Simulation summary

1. the aqueous cleavage of the Ge-H bond of GeH(SiH3)2-H (a cluster model of SiGe) by HF with H3O⁺, 3 further explicit waters, etchant at 1 mol/L, its parts already together, direct path with no adduct: ωB97M-V/SMD//B3LYP-D4 (remark: this method missed its lab check; the change with temperature is unreliable; ωB97M-V's barriers for Ge and SiGe are far above those from measured etch rates) Gibbs energy barrier at 80 °C (largest rise from the reactants or any minimum reached first) 147.1 kJ/mol, log10 of the Eyring rate per bond in s⁻¹ (80 °C, 1 mol/L of preassociated etchant) -8.9
2. rutile GeO2:Hf (P42/mnm) with Hf_Ge on 2.08% of Ge sites, 7.5×10²⁰ cm⁻³, periodic array of neutral dopants, at the undoped r2SCAN lattice, no spin-orbit coupling: TASK on r2SCAN geometries (remark: not checked against measurements) shift of the valence band edge on doping (aligned at the host's cores) -0.006 eV, spectral weight kept by the valence band edge 99 %, share of the valence band edge on Hf 0.0 %, shift of the conduction band edge on doping (aligned at the host's cores) 0.105 eV, spectral weight kept by the conduction band edge 97 %, share of the conduction band edge on Hf 0.2 %
3. diamond (C), nitrogen at a substitutional site next to beryllium at a substitutional site (N_C–Be_C), charge -1, atom: N with 3 C at 1.51 Å and 1 Be at 1.65 Å, part of the defect: HSE06 ΔSCF on r2SCAN geometries (remark: such values missed their lab check; one k-point can split like atoms by about 0.3 eV) core-level N 1s binding-energy shift (relative to N on C's site at charge +1) -3.50 eV
4. amorphous In-Zn-O with In:Zn = 1:2, O atom (bonded to 1 In and 3 Zn at 1.94 to 2.12 Å), defect-free, quenched sample 3: LAK on r2SCAN geometries (remark: such values missed their lab check; a learned potential made the glass) quadrupole coupling C_Q of ¹⁷O -1.45 MHz
5. pristine Si0.5Ge0.5(100) in the p(2×2) asymmetric-dimer configuration, one impact of a neutral 15 eV Ar atom, incident along the normal, aimed at a point 0.1 Å from the middle of the widest gap between the top atoms, on a line that passes 0.51 Å from Ge 2.9 Å below the top and 1.52 Å from Ge 4.3 Å below the top, slab at 0 K, depths below the host's highest atom, negative above it: r2SCAN molecular dynamics (remark: one trajectory, not a mean) kinetic energy of the slab (at 48.7 fs) 2.52 eV, kinetic energy of the slab (at 63.6 fs) 5.21 eV, kinetic energy of the slab (at 91.8 fs) 4.00 eV, kinetic energy of the slab (at 121.5 fs) 2.51 eV, kinetic energy of the slab (at 161 fs) 1.81 eV, kinetic energy of the slab (at 186.6 fs) 2.75 eV
6. short-circuited Nb(111)/wurtzite AlN(0001)/Nb(111) capacitor, 8 cation planes thick, bcc Nb strained to fit the film, abrupt single-domain model: PBEsol on r2SCAN+rVV10 geometries (remark: the same calculation in HSE06 missed its lab check; an electrode reconstructed) electron barrier (interface that the polarization points away from) 2.02 eV, electron barrier (interface that the polarization points toward) 2.21 eV, hole barrier (interface that the polarization points away from) 2.20 eV, hole barrier (interface that the polarization points toward) 2.01 eV
7. amorphous HfO2 on amorphous InGaZnO4, Hf atom (bonded to 7 O at 1.93 to 2.40 Å; bonded to the added O; 3.9 Å into the amorphous HfO2 from the interface) at interstitial O (charge +1; spin moment 1 μB; 4.2 Å into the amorphous HfO2 from the interface) in a stack: r2SCAN ΔSCF on HSE06 geometries (remark: atoms' shifts narrowly missed their lab check; one small model of the interface; the mean of any spin-split line; includes a wider rearrangement of the stack; atoms move off their sites; the frozen core made Hf's shifts 21% too large in test molecules) core-level Hf 4f binding-energy shift (relative to the same atom without the defect) -0.29 eV
8. α-quartz SiO2, copper interstitial next to a substitutional gallium impurity at the silicon site (Cu_i–Ga_Si), charge +1, spin 1/2, about C1 symmetry, nucleus: Cu with 4 O at 1.85 to 2.37 Å, part of the defect and with the most spin: PBEsol on HSE06 geometries net spin on the atom (in its Voronoi cell) 0.608 electrons
9. germanium-doped c-BN (F-43m) (Ge on 1.56% of B sites, 1.3×10²¹ Ge atoms per cm³), periodic array of neutral dopants, at the undoped r2SCAN lattice, no spin-orbit coupling: TASK on r2SCAN geometries (remark: not checked against measurements) Fermi level above the conduction band edge (undoped host with as many electrons in rigid bands) 0.508 eV, density of states at the Fermi level (undoped host with as many electrons in rigid bands) 4.1e+21 per eV per cm³
10. CHOH* → CH* + OH* on the Sc/Si-terminated ScSi(010) surface (lattice parameters c < a < b): rev-vdW-DF2 (remark: not checked against measurements) reaction energy (each species adsorbed separately) -2.11 eV
11. amorphous indium gallium zinc oxide with an atomic ratio of In:Ga:Zn = 1:1:4, Zn atom (neighbours O at 1.95, 1.96 and 2.00 Å; H at 1.58 Å; nearest metal Zn at 2.81 Å; 1.58 Å from the defect) at an O vacancy with one H 4.2 Å away (charge -1; as H on metal; the missing O was bonded to 4 Zn; the metals nearest to the vacant site are Zn at 1.5 Å, Zn at 1.7 Å, In at 2.1 Å, Zn at 2.7 Å and Zn at 3.3 Å): HSE06 ΔSCF on r2SCAN geometries (remark: not checked against measurements; a learned potential made the glass; it may ionize in a larger cell; metals trap two of the electrons, and in HSE06 such forms are almost never as stable as charge +1; without the cell's charged background, about 0.2 eV higher per unit of positive charge) core-level Zn 2p binding-energy shift (relative to its element's mean in the defect-free film) -0.14 eV
12. CoAl (Pm-3m), antisite disorder, long-range order parameter 0.51, where 1 is ordered and 0 random, begun with parallel moments: r2SCAN on PBEsol geometries (remark: a cell changed shape, which a film might not allow; this functional tends to overestimate metals' moments) density of states at the Fermi level 0.44 states/(eV atom), energy above the perfect crystal 0.287 eV/atom
13. amorphous indium gallium zinc oxide with an atomic ratio of In:Ga:Zn = 1:2:1, O atom (of a hydroxyl; neighbours Zn at 2.06 Å (which has 4 O), In at 2.20 Å (6 O), In at 2.32 Å (6 O); H at 0.983 Å; 0.98 Å from the defect) at interstitial H (charge +1; as a hydroxyl; nearest metals Zn at 2.4 Å, Ga at 2.4 Å, In at 2.6 Å, In at 2.6 Å and In at 2.7 Å): r2SCAN with a full core hole (remark: such values missed their lab check; a learned potential made the glass) shift of the onset of the O K-edge absorption (relative to the same atom without the defect) 2.16 eV, shift of the centroid of the O K-edge absorption (relative to the same atom without the defect) 0.92 eV
14. HfZrO4 (Pc, monoclinic), missing oxygen atom next to a substitutional tantalum impurity at the hafnium site (v_O–Ta_Hf), polar orthorhombic phase, Hf and Zr in alternate (001) planes, charge -3, on the O site with 2 Zr at 2.04 to 2.16 Å and 1 Hf at 2.13 Å, atom: Zr with 6 O at 2.20 to 2.48 Å and 1 Ta at 2.79 Å, 1.8 Å from the defect: r2SCAN ΔSCF (remark: such values missed their lab check, which had only other elements) initial-state part of the Zr 3d shift (relative to the perfect crystal) -1.65 eV
15. a-InGaZnO4 terminated by OH at an areal density of 6.9 nm⁻², band of the antisymmetric deformation of CH3 bonded to Sn (6 modes per cell) at the reacting site before the step O-SnMe3* + H2O → O-SnMe2(OH)* + CH4 (earlier: SnMe4 binds at O-H and loses Me as CH4), 1.2 nm² cell: rev-vdW-DF2 (remark: not checked against measurements; one small patch, and a learned potential made the glass) infrared intensity (per cell, field normal to the surface) 7.2 km/mol
16. beta-Si3N4, substitutional gallium impurity at the silicon site (Ga_Si), neutral, 1 unpaired electron: r2SCAN meta-GGA distance from Ga to N (the 3 nearest N) 1.86 Å, distance from Ga to N (the 4th nearest N) 1.93 Å
17. 4H-SiC (P63mc), As on Si's site next to interstitial N, in its lowest form at each charge: DD-r2SCAN (remark: not checked against measurements) lowest principal value of the elastic dipole (positive if it expands the crystal) (charge 0) 5.0 eV, middle principal value of the elastic dipole (positive if it expands the crystal) (charge 0) 12.9 eV, highest principal value of the elastic dipole (positive if it expands the crystal) (charge 0) 34.6 eV
18. SiH2I2* → SiHI2* + H* step on a NiSi(111) slab with Ni/Si termination and 1.9 Me-amd per nm² already adsorbed, 1.54 nm² cell, Me-amd: N,N'-dimethylacetamidinate: harmonic transition-state theory on r2SCAN+rVV10//rev-vdW-DF2 (remark: the same calculation in rev-vdW-DF2 missed its lab check on clean surfaces' barriers; a pose with a barely broken bond is lower; an adsorbed state may be short-lived; it may split as it lands; the layer rearranges into a higher form than its reference, and a lower one may exist; the search may have missed a lower arrangement of the layer; getting through the layer probably has a higher barrier; only an estimate, as no saddle converged) log10 of the forward rate constant in s⁻¹ (200 °C) 12.8, log10 of the forward rate constant in s⁻¹ (300 °C) 12.8, log10 of the forward rate constant in s⁻¹ (400 °C) 12.8
19. reaction (CH3)3CNH2* → (CH3)3CNH* + H* on Mo(110) with 1.1 toluene per nm² preadsorbed, 1.75 nm² cell: optB88-vdW//rev-vdW-DF2 (remark: the same calculation in rev-vdW-DF2 missed its lab check on clean surfaces' barriers; any barrier to entering the layer is left out) energy of the transition state relative to the gas-phase reactant -0.59 eV
20. clean Ru(0001) surface, one impact of a neutral 15 eV Ar atom, incident along the normal, on a line that passes 0.77 Å from Ru at the top and 1.30 Å from Ru 2.0 Å below the top, slab at 0 K, depths below the host's highest atom, negative above it: r2SCAN molecular dynamics (remark: one trajectory, not a mean) kinetic energy of the projectile (at 1.3 fs) 15.03 eV, kinetic energy of the projectile (at 8.9 fs) 14.98 eV, kinetic energy of the projectile (at 16.6 fs) 14.81 eV, kinetic energy of the projectile (at 24.3 fs) 13.70 eV, kinetic energy of the projectile (at 35.2 fs) 3.50 eV, kinetic energy of the projectile (at 52.2 fs) 4.96 eV
21. GaN (hexagonal, P63mc) with 6.25% Sn occupancy on the N site (2.7×10²¹ cm⁻³), periodic array of neutral dopants, at the undoped r2SCAN lattice, no spin-orbit coupling: r2SCAN meta-GGA (remark: not checked against measurements) theoretical mean energy of the second-lowest majority-spin impurity band in the gap (above the valence band edge) 1.61 eV, theoretical bottom of the second-lowest majority-spin impurity band in the gap (above the valence band edge) 1.36 eV, theoretical top of the second-lowest majority-spin impurity band in the gap (above the valence band edge) 2.87 eV, filling of the second-lowest majority-spin impurity band in the gap 98 %, share on Sn of the second-lowest majority-spin impurity band in the gap 34 %, share on Sn's neighbors of the second-lowest majority-spin impurity band in the gap 24 %
22. ZrC (Fm-3m, cubic), tin interstitial (Sn_i): RPBE on r2SCAN geometries (remark: not checked against measurements; it pushes an atom of C off its site) solution energy (against bulk Sn) 8.30 eV
23. regular Si atom (as a self-trapping site) near the interface of HfO2/SiO2 on Si(110), 0.2 Å into the amorphous HfO2 from interface 3, the second interface of SiO2 with HfO2, at a site bonded to 4 O, Fermi level at the VBM of Si: HSE06 hybrid DFT (remark: one site in one model; not checked against measurements) formation energy from the neutral site as built (charge 0) 0.00 eV
24. aminated m-HfO2(001) with 3.8 bridging NH2/nm² and 3.8 bridging OH/nm², N atom (in C8H25N4Sn; bonded to 2 C and Sn, and to Hf of the surface) of reacted Sn(NMe2)4 (turned into C8H25N4Sn (with H from the slab, on Hf and N)), coverage 0.95 per nm²: PBEsol ΔSCF on r2SCAN+rVV10 geometries (remark: not checked against measurements; the surface is metastable, as it has a lower form; other products may be lower) core-level N 1s binding-energy shift (relative to N bonded to 2 C and Sn in gaseous Sn(NMe2)4) -1.02 eV
25. amorphous indium gallium zinc oxide with an atomic ratio of In:Ga:Zn = 5:1:6, O atom (bonded to 1 In and 3 Zn; 3.21 Å from the defect) at interstitial H (charge -1; as a hydroxyl; nearest metals Zn at 2.6 Å, In at 2.7 Å, Ga at 2.8 Å, Zn at 2.8 Å and In at 2.8 Å): r2SCAN meta-GGA (remark: such values missed their lab check; a learned potential made the glass; it may ionize in a larger cell; metals trap two of the electrons, and in HSE06 such forms are almost never as stable as charge +1; the sign means little, as η is near 1) quadrupole coupling C_Q of ¹⁷O 2.51 MHz, field-gradient asymmetry η 0.94
26. clean RuAl(110) surface, ordered monolayer of the amine C12H27N (R-NH2 → RNH2*, R = dodecyl): r2SCAN+rVV10 on rev-vdW-DF2 geometries (remark: this kind of calculation missed its lab check; r2SCAN+rVV10's magnetism here may be an artefact) packing density with the lowest energy per molecule (out of 3.19, 3.99 and 5.32) 3.19 molecules/nm²
27. amorphous In-Ga-Zn oxide (In:Ga:Zn = 3:2:1), Zn atom (bonded to 4 O; 3.70 Å from the defect) at interstitial H (charge -1; as H on metal; nearest metals In at 1.8 Å, Ga at 2.5 Å, Zn at 2.7 Å, In at 3.0 Å and Ga at 3.1 Å): r2SCAN meta-GGA (remark: not checked against measurements; a learned potential made the glass; usually not the lowest form at this charge; without the cell's charged background, about 0.2 eV higher per unit of positive charge; with the core hole its sign may differ) initial-state Zn 1s binding-energy shift (relative to its element's mean in the defect-free film) -0.03 eV, initial-state Zn 1s binding-energy shift (relative to the same atom without the defect) 0.03 eV
28. P on an Al site at the Al-terminated θ-CuAl2(001)/Ta-terminated WC-type TaN(0001) coincidence interface, one solute atom per 1.08 nm², matched at 3:15 surface cells, rotated by 15°, TaN strained by 0.1% and -3.7%: DFT (PBEsol) (remark: the same calculation in r2SCAN missed its lab check; an idealized interface, with no sites tried inside the TaN; may depend strongly on the coverage; the conductor would break within itself first; the fracture surfaces are metastable) Rice-Wang change in the work of separation per solute atom (negative if embrittling) (solute on the TaN fracture surface) -1.73 eV
29. short-circuited W(110)/wurtzite Al0.75Y0.25N(0001)/W(110) capacitor, 8 cation planes thick, ordered alloy with zigzag chains of the rarer cation, bcc W strained to fit the film, single domain, at the interface that the polarization points toward: r2SCAN+rVV10 (remark: not checked against measurements; the electrode is strained by up to 5.4%; an interface reacted; the film reconstructed here) areal density of contacts from the film's N to the electrode's W 5.4 per nm², shortest length of contacts from the film's N to the electrode's W 2.08 Å, mean length of contacts from the film's N to the electrode's W 2.15 Å, areal density of contacts from the film's Al to the electrode's W 20.1 per nm², shortest length of contacts from the film's Al to the electrode's W 2.71 Å, mean length of contacts from the film's Al to the electrode's W 2.96 Å
30. gas-phase ion-pair formation e⁻ + Sc(OH)(OEt)2 → Sc(OEt)2⁺ + OH⁻ + e⁻: r2SCAN-D4//ωB97X-D3(BJ) (remark: not checked against measurements) thermochemical threshold energy at 0 K 9.15 eV
31. Ni2Si (Pnma), Pd on Ni's site, the lowest of the inequivalent sites: r2SCAN meta-GGA (remark: not checked against measurements) solution energy (against bulk Pd and bulk Ni) 0.20 eV
32. excess Co atom in non-crystalline MgSiO3, mean over cells' lowest sites: HSE06 on r2SCAN geometries (remark: not checked against measurements; a learned potential made the glass) transition level above valence band (+3/+2) 0.24 eV, transition level above valence band (+2/+1) 3.12 eV, transition level above valence band (+1/-1) 4.45 eV